DFT results

According to TM, a sheet of InSbSe3 (space group Cmc21) (2 layers) has a CBM depth below vacuum of 4.62 eV. At the LDA level, the (001) surface of Tl2HgBr4 (space group #12) (14.8-Å-thick slab) shows a CBM depth below vacuum of 3.81 eV. According to PBEsol, the (0001) surface of YAgSSe (space group #166) (10.9-Å-thick slab) has a CBM depth below vacuum of 4.58 eV. At the HISS level, a sheet of Ni2SeS3 shows a CBM depth below vacuum of 5.13 eV.